crystal; symmetry; system; method; remark; result
Sr4Hf2ZrTiO12; P4/m; -; DFT (PBEsol); -; one-third of the trace of the high-frequency dielectric tensor 4.902
LaIrSi3; I4mm; (100) surface, 8.6 Å film; DFT (r2SCAN); doubtful: it includes the strain energy of another functional's geometry; surface energy 1.32 J m⁻²